First-principles data

Formula	Space group	System	Functional	MLIP activation barrier E_a for H₂ dissociation from the gas phase at MLIP-optimized geometries [eV]
potarite (PdHg)	P4/mmm	(101) surface	PET-MAD (on structures that it relaxed, not DFT)	0.24